Simulation summary

Ca2InSi (space group Amm2, #38) by r²SCAN => In 5s PDOS per atom integrated over occupied states 1.4, indium 5s band centre (filled states only, Fermi level at zero) -5.51 eV, In 5p PDOS per atom integrated over occupied states 2.9, indium 5p band centre (filled states only, Fermi level at zero) -1.88 eV, Si 3p PDOS per atom integrated over occupied states 3.7, silicon 3p band centre (filled states only, Fermi level at zero) -1.77 eV